{"formula": "tetragonal Na3ZnH5", "sg": "I4/mcm, tetragonal", "xc": "DFT-r2SCAN", "heat of formation [eV atom⁻¹]": -0.24}